Ga4 La3 Pd2 Pt2 (Immm); PBEsol; E_form -0.90 eV/atom
Au1 Nb3 Ta2 (Cmmm); HSE06; E_form -0.03 eV/atom
Al3 Cu3 Nb2 Ni3 Ti1 (Imm2); PBEsol; E_form -0.37 eV/atom
Cl6 Ge1 Na2 Pb1 (R3); PBEsol; E_form -1.33 eV/atom
ZrNiCuAl (P-6m2); PBEsol; E_form -0.51 eV/atom
Ba1 Ca1 O3 Pd1 (C2/c); r2SCAN; E_form -2.22 eV/atom
Ni6 Pt1 (R-3m); PET-OMat-S (machine-learned potential); E_form 0.04 eV/atom
Au3 In1 Sb2 (I4/mmm); SOGGA (remark: doubtful: it includes the strain energy of another functional's geometry); E_form -0.06 eV/atom
ordered ZnTe0.25Se0.75 (R-3m); rVV10; E_form -0.49 eV/atom
Ag2 Pd1 Sn1 (P-6m2); PET-OMAD-S (machine-learned potential); E_form 0.10 eV/atom
Sc2 Zn1 Zr1 (P4/mmm); r2SCAN-L (remark: doubtful: it includes the strain energy of another functional's geometry); E_form -0.20 eV/atom
BaSrAg8Zn2 (P-6m2); r2SCAN; E_form -0.18 eV/atom
Ba2 Pt1 (R-3m); SevenNet-l3i5 (machine-learned potential); E_form -0.73 eV/atom
Br2 H1 K1 (I4/mcm); HSE06; E_form -1.13 eV/atom
Co3Ga2Al2 (R-3m); PBEsol; E_form -0.41 eV/atom
Sr5Ga2 (C2/c); PET-OMAD-S (machine-learned potential); E_form -0.23 eV/atom
Ir1 Ru3 (Imm2); r2SCAN; E_form -0.04 eV/atom
As2 La4 O4 P2 Pd1 Pt3 (Fmm2); PBEsol; E_form -1.96 eV/atom
Pb1 Pt3 Sb1 Zn1 (Amm2); SevenNet-l3i5 (machine-learned potential); E_form -0.33 eV/atom
GaAl2N2P (P3m1); r2SCAN; E_form -0.80 eV/atom
ordered InP0.8Sb0.2 (Cm); r2SCAN; E_form -0.32 eV/atom
K1 Mo3 Te3 (P63/m); PBEsol; E_form -0.48 eV/atom
B2 C1 Ni2 Yb1 (I4/mmm); LDA (remark: doubtful: it includes the strain energy of another functional's geometry); E_form -0.50 eV/atom
Ba1 Lu2 O4 (Fd-3m); SevenNet-0 (machine-learned potential); E_form -3.36 eV/atom